First-principles data

1. gas-phase DEA pathway from Co(OH)2 to the fragment anion OH⁻ and its neutral counterpart Co(OH): CCSD(T)//ωB97X-D3(BJ) (remark: not checked against measurements) thermochemical reaction threshold ΔE(0 K) 2.73 eV
2. gas-phase dissociative electron attachment e⁻ + RuCp(allyl)(CO) → RuCp(CO)⁻ + allyl: B2GP-PLYP-D3(BJ)//ωB97X-D3(BJ) (remark: not checked against measurements) thermochemical reaction threshold ΔE(0 K) 2.57 eV
3. gas-phase dissociative ionization e⁻ + AlMeCl2 → AlMeCl⁺ + Cl + 2 e⁻: B2GP-PLYP-D3(BJ)//ωB97X-D3(BJ) (remark: not checked against measurements) thermochemical reaction threshold ΔE(0 K) 11.96 eV
4. ionizing collision of an electron with a free SbCl3(PH3) molecule producing SbCl2(PH3) + Cl⁺ + 2e: B2GP-PLYP-D3(BJ)//ωB97X-D3(BJ) (remark: not checked against measurements) thermochemical reaction threshold ΔE(0 K) 16.24 eV
5. gas-phase dissociative electron attachment e⁻ + 1-C4F8 → CF2CFCF2CF2 + F⁻, parent molecule: octafluoro-1-butene: B2GP-PLYP-D3(BJ)//ωB97X-D3(BJ) (remark: not checked against measurements) thermochemical reaction threshold ΔE(0 K) 1.88 eV
6. the gas-phase dissociative electron attachment e⁻ + ZnBrI → ZnI + Br⁻: B2GP-PLYP-D3(BJ)//ωB97X-D3(BJ) (remark: not checked against measurements) thermochemical reaction threshold ΔE(0 K) 0.50 eV
7. gas-phase dissociative electron attachment e⁻ + In(vinyl) → In + C2H3⁻: PBE0-D3(BJ)//ωB97X-D3(BJ) (remark: not checked against measurements) thermochemical reaction threshold ΔE(0 K) 1.97 eV
8. dipolar dissociation (DD) channel e⁻ + SiCl(NH2)3 → [NH2]⁻ + [SiCl(NH2)2]⁺ + e⁻ (gas phase): CCSD(T)//ωB97X-D3(BJ) (remark: not checked against measurements) thermochemical reaction threshold ΔE(0 K) 10.23 eV
9. dipolar dissociation (DD) channel e⁻ + H2SO4 → [OH]⁻ + [SO2(OH)]⁺ + e⁻ (gas phase), parent molecule: sulfuric acid: PBE0-D3(BJ)//ωB97X-D3(BJ) (remark: not checked against measurements) thermochemical reaction threshold ΔE(0 K) 11.80 eV
10. the gas-phase ion-pair formation e⁻ + OsMe4 → OsMe3⁺ + CH3⁻ + e⁻: CCSD(T)//ωB97X-D3(BJ) (remark: not checked against measurements) thermochemical reaction threshold ΔE(0 K) 10.10 eV
11. NH3⁺ + SiF4 + 2e⁻ fragmentation channel of gas-phase SiF4(NH3) under electron impact: CCSD(T)//ωB97X-D3(BJ) (remark: not checked against measurements) thermochemical reaction threshold ΔE(0 K) 10.40 eV
12. gas-phase dissociative ionization e⁻ + SiMe3(NHSiMe3) → SiMe2(NHSiMe3)⁺ + CH3 + 2 e⁻: B2GP-PLYP-D3(BJ)//ωB97X-D3(BJ) (remark: not checked against measurements) thermochemical reaction threshold ΔE(0 K) 9.21 eV